Computed values

crystal & space group & system & method & remark & E_rel (reference: Cm ordering, 100% unlike pairs) [meV atom⁻¹] \\
\hline
ZnAuAg3 & Cm & 56% unlike-species pairs, Cm ordering & N12 & doubtful: it includes the strain energy of another functional's geometry & 10.42 \\
Li2AgTaSeS3 & Cc & - & r2SCAN & doubtful: it includes the strain energy of another functional's geometry & 166.2 \\
Rb4ZnCdGeSn & Cm & 50% unlike-species pairs, Cm ordering & PET-OMat-S (machine-learned potential) & - & 2.866 \\
Ag2ZnSnS3Te & Cm & 67% unlike-species pairs, Cm ordering & PBEsol & - & 20.89 \\
Si4CSn2Ge & P1 & - & LAK & doubtful: it includes the strain energy of another functional's geometry & -51.97 \\